Computed values

NbMn₂ (#227), double counting: fixed, bands: r2scan, kelvin: 600 by r2SCAN+DMFT at 600 K with a fixed double counting → magnetic-ion PDOS normalized to the total DOS at the poorer DMFT gap edge (0 when the gap is absent or determined by a wide band) 0.00 %
ZrV₆O₈ (#121) by r2SCAN+U → bulk modulus B 140 GPa
Hf3P4 (Pnma) by r2SCAN+rVV10 → computed E_g 0.00 eV
LaLuTe₃ (#62) by r2SCAN+rVV10 → ρ_calc 6.98 g/cm³, decomposition energy (negative if stable) 11 meV per atom, cohesive energy of the solid 4.98 eV atom⁻¹
MgMn₄Ir₂Pt₅ (#123) by r²SCAN → ρ_calc 15.24 g/cm³, cohesive energy of the solid 5.25 eV atom⁻¹, DOS at the Fermi level 0.66 per eV per atom
Na₂WTcO₆ (#14) by r2SCAN+U → ΔE_f -2.12 eV atom⁻¹
Ag₂MgSiTe₄ (#82) by r2SCAN+rVV10 → mean atomic volume 30.7 Å^3/atom
Li₈Zn₂Ni₆O₁₅(101) surface (#139) by r²SCAN → surface energy per unit area 1.31 J m⁻²
Co₂O(PO₄) (#91) by r2SCAN+U → mean atomic volume 10.9 Å^3/atom
CuSc3O6 (R-3) by r²SCAN → magnetic moment per atom 0.00 μB per atom
W₃IrC₂ (#187) by r²SCAN → mean atomic volume 12.0 Å^3/atom
K2TlBi2F10 (Pmmm), (101) surface by r²SCAN → surface energy per unit area 0.21 J m⁻²
CeFeC₂ (#9) by r²SCAN → ρ_calc 7.04 g/cm³, decomposition energy (negative if stable) -14 meV per atom, cohesive energy of the solid 6.21 eV atom⁻¹
ScNi4Si3 (Pmmn) by r²SCAN → ρ_calc 6.12 g/cm³, decomposition energy (negative if stable) 5 meV per atom, cohesive energy of the solid 5.29 eV atom⁻¹, DOS at the Fermi level 0.30 per eV per atom
CaFe2ScN3 (P-4m2) by r²SCAN → ρ_calc 4.28 g/cm³, decomposition energy (negative if stable) 57 meV per atom, cohesive energy of the solid 5.22 eV atom⁻¹
LiFeGe (P21/m), element: Fe by r2SCAN, calibrated → Mössbauer isomer shift (IS) of iron-57 0.24 mm/s